Pb2HgS3 (space group C2/m), (001) surface, 12.0 Å film | mTASK | calculated smallest direct gap: 2.083 eV
ordered WS1.5Se0.5 (space group P2_1/m), atomically thin sheet, 1L nanosheet | rev-vdW-DF2 | calculated smallest direct gap: 1.794 eV
GaB2As2Sb (space group Imm2), (100)-oriented surface, t_film = 5.3 Å | HSE06 hybrid DFT (remark: doubtful) | calculated smallest direct gap: 0.623 eV
Cu2MoSe4 (space group I-42m), atomically thin sheet, 3 monolayers | HSE12s | calculated smallest direct gap: 1.941 eV